{"formula": "triclinic AgSrBr6", "sg": "P-1, #2", "xc": "r²SCAN+rVV10", "electron DOS effective mass [m_e]": 12, "effective conduction band density of states (300 K) [cm^-3]": 1e+21, "gap to the next-higher conduction band in the same spin channel [eV]": 1.47, "effective hole mass [m_e]": 3.1, "density of states effective mass of holes [m_e]": 5.2, "effective density of states at the valence band edge at 300 K [cm^-3]": 2.9e+20}
{"formula": "monoclinic PtLa6As2S3", "sg": "C2/m, #12", "xc": "r²SCAN+rVV10", "ΔH_f [eV/atom]": -2.02}
{"formula": "Cs4NaCe3Se8", "sg": "R-3m", "xc": "r²SCAN+rVV10", "barycentre of the filled part of the Se 4p band referenced to the Fermi energy [eV]": -1.89}
{"formula": "trigonal CdO2H2", "sg": "P-3m1, #164", "xc": "r²SCAN+rVV10", "hole effective mass in the ab plane [m_e]": 1.0, "m_h* along c [m_e]": 1.9}
{"formula": "orthorhombic Pt2MnSr2", "sg": "Immm, #71", "xc": "r2SCAN meta-GGA", "manganese 3d occupation number per atom": 5.4, "barycentre of the filled part of the Mn 3d band referenced to the Fermi energy [eV]": -3.54, "platinum 5d occupation number per atom": 9.3, "barycentre of the filled part of the Pt 5d band referenced to the Fermi energy [eV]": -3.16}
{"formula": "Ca3DyBi3", "sg": "Cc", "xc": "r²SCAN+rVV10", "energy spacing of the two uppermost valence bands [eV]": 0.00}
{"formula": "tetragonal Pt3NbLa2Si4", "sg": "P-4m2, #115", "xc": "r2SCAN meta-GGA", "plasma frequency ω_p [eV]": 3.11, "root-mean-square Fermi velocity [×10⁵ m/s]": 4.53, "ρ·λ [×10⁻¹⁶ Ω m²]": 27.2, "smallest principal plasma frequency [eV]": 1.05, "maximum plasma frequency [eV]": 3.74, "electrical resistivity times electron mean free path (ρ·λ) for transport along the best axis [×10⁻¹⁶ Ω m²]": 19.1}
{"formula": "Ca3YGa4", "sg": "P4/mmm", "xc": "r2SCAN meta-GGA", "⟨q_Bader⟩(Ca) [e]": 1.30, "⟨q_Bader⟩(Y) [e]": 1.46, "⟨q_Bader⟩(Ga) [e]": -1.34}
{"formula": "triclinic GaSO4F", "sg": "P-1, #2", "xc": "r2SCAN meta-GGA", "elastic modulus c44 [GPa]": 51.2, "elastic modulus c55 [GPa]": 60.6, "elastic modulus c66 [GPa]": 21.1, "elastic modulus c14 [GPa]": -3.4, "elastic modulus c15 [GPa]": -13.7, "elastic modulus c16 [GPa]": -27.5}
{"formula": "tetragonal AuPt5P", "sg": "P4/mmm, #123", "xc": "r2SCAN meta-GGA", "first-neighbor distance r(Pt–P) [Å]": 2.42, "first-neighbor distance r(Pt–Au) [Å]": 2.76}
{"formula": "NiTcBr6", "sg": "P-31m", "xc": "r²SCAN+U+rVV10", "hole effective mass in the ab plane [m_e]": 2.7, "m_h* along c [m_e]": 6.3}
{"formula": "Ni2PtSi4", "sg": "R-3m", "xc": "r2SCAN meta-GGA", "interband contribution to ε_2 at 3 eV": 16, "interband contribution to ε_2 at 5 eV": 10}